Calculated properties

When Pb4FeRuTa2O12 [I4/mmm] (-3% uniaxial strain along [100], other dimensions held) is calculated with GGA-PBEsol, the density of states within about 0.4 eV of the Fermi level is 0.184 states/eV per atom, the spin polarisation near the Fermi level is -50.11 %, the largest spin moment on one atom is 3.425 μB, the energy relative to the unstrained cell is 11.19 meV/atom and the uniaxial stress, positive in tension is -9.637 GPa.
We ran r²SCAN on Zr2CSi [Pmc21] (same cell size and shape as Ti2CSi) and found that its mean distance to the nearest neighbour is 2.199 Å and its mean distance from the Zr site to its first shell of neighbours is 2.565 Å.
When ZrN (zirconium nitride) [Fm-3m] (same cell size and shape as TiN) is calculated with GGA-PBEsol, the bulk modulus is 669 GPa. When unstrained ZrN (cubic rocksalt, Fm-3m) is measured, the bulk modulus is 249 GPa.
When TiNi4As2 [P42/mnm] (+1.5% strain applied along the [110] axis) is calculated with revPBE, the density of states within about 0.4 eV of the Fermi level is 0.816 states/eV per atom.
When MnP-type NiSi [Pnma] (-0.8% biaxial strain in the (001) plane) is calculated with GGA-PBEsol, the density of states within about 0.2 eV of the Fermi level is 0.271 states/eV per atom, the energy relative to the unstrained cell is 1.604 meV/atom and the mean in-plane stress, positive in tension is -2.626 GPa.
We ran PET-MAD-S 1.6+D3(BJ) (machine-learned potential) on In5AlAs6 [P3m1] (ε_biax = -2.25% in the (0001) plane) and found that its volume is 26 Å³/atom.
When BN (boron nitride) [Fmm2] (-2% strain applied along the [001] axis) is calculated with rev-vdW-DF2, the longest distance from N to its first shell of neighbours is 1.444 Å and the mean transverse strain is 0.012 %.
When SrSc2NbO6 [R32] is calculated with GGA-PBEsol, the volume is 13 Å³/atom.